crystal & case & theory & remark & O K-edge XAS peak position (5th of 5 peaks) [eV] \\
\hline
amorphous In-Zn oxide (In:Zn = 1:3) & O atom (neighbours Zn at 1.88 Å (which has 3 O), Zn at 1.95 Å (4 O), In at 2.10 Å (5 O)), defect-free, quenched sample 6, 1 eV broadening, energy scale calibrated to ZnO's measured peak & LAK with a full core hole on r2SCAN geometries & such values missed their lab check; a learned potential made the glass & 544.4 \\